With r2SCAN meta-GGA, we obtain for monoclinic Ba(IO3)2 [C2/c] (remark: without LO-TO splitting) a highest-frequency Γ mode without LO–TO splitting of 805 1/cm.

With r2SCAN meta-GGA, we obtain for tetragonal Ti2GeO6 [P4_2/mnm] (remark: has imaginary modes; without LO-TO splitting) a highest-frequency Γ mode without LO–TO splitting of 817 1/cm.